DFT results

hybrid DFT (HSE06) gives H in an interstitial site at the interface of a ZrB2(0001) film with a GaN(0001) substrate (sheet concentration of 2.85×10¹⁴ atoms/cm²) (remark: the reference site may not be converged; a lone dopant may differ; an idealized interface; the same calculation in r2SCAN failed its lab check on Si and Ge) a segregation energy E_seg from the ZrB2 interior of -1.88 eV.